DFT results

With HSE06, we obtain for rhombohedral Mg3ZnSe2Te2 [R3m, #160] a computed band gap of 2.23 eV.